[r2SCAN] YbNi2Si2 in I4/mmm, (100) surface, 7.8 Å film: work function = 4.19 eV
[HISS+SOC] La₃Ga₂Ge₄, slab model of the (001) surface, ≈8-Å-thick layer with the outermost Ga substituted by Sn, indices in the ordered crystal's lattice basis: computed band gap = 0.00 eV
[LAK] Zr₁₀Ga₃Bi₃ in P6̄2m, hexagonal, tantalum atom occupying a zirconium lattice site (next to 3 Bi, 3 Ga and 2 Zr), Ta doping level: 10%: density of states within about 0.4 eV of the Fermi level = 0.553 states/eV per atom
[r2SCAN+D3(BJ)+SOC] Y₅Sc₃Sb₈ in R3̄m, rhombohedral, neutral scandium-on-yttrium antisite (site 1 of 3), vs. pure elements, 32 atoms/cell (remark: doubtful: it includes the strain energy of another functional's geometry): formation energy = 0.54 eV
[r2SCANh] ordered Cs₀.₅Rb₁.₅ZnSn in Pm, monoclinic, aluminum atom occupying a zinc lattice site, 1-in-8 replacement: computed widest gap near the Fermi level = 0.659 eV, computed gap between filled and empty levels = 0.659 eV, net spin moment of the cell = 1 μB, largest spin moment on one atom = 0.059 μB
[MS-PBEl] NbPd₂Al₃ in P4/mmm, tetragonal, (101) face, thickness t = 8.5 Å: density of states within about 0.2 eV of the Fermi level = 0.507 states/eV per atom
[r2SCAN] Y₄AgZn in P4/mmm, tetragonal: density of states within about 0.2 eV of the Fermi level = 1.293 states/eV per atom
[HSE06] Ba₃Hf₃As₂P₄ in P1̄, triclinic: formation energy = -1.26 eV per atom
[HSE06] K₂TlAsCl₆ in R3, rhombohedral, neutral interstitial thallium, 30-site supercell: net spin moment of the cell = 1 μB, largest spin moment on one atom = 0.407 μB
[r2SCAN] Na3Cu3P2Se7S in P1: volume = 23.2 Å³ per atom
[r2SCAN+D3(BJ)+SOC] ordered Sn₀.₈Ge₀.₂S₀.₂Se₁.₈ in Cm, monoclinic, two-dimensional structure, 1-layer slab (remark: doubtful: it includes the strain energy of another functional's geometry): formation energy = -0.31 eV per atom
[r2SCAN+SOC] Sc₆Ir₅Pt in Cmmm, orthorhombic, (010) face, thickness t = 19.9 Å: surface energy = 2.10 J/m²